crystal & symmetry & functional & high-frequency dielectric constant ε$_{∞}$ (r2SCAN) \\
\hline
Sr2TaN3 & C2/c & DFT (r2SCAN) & 5.33 \\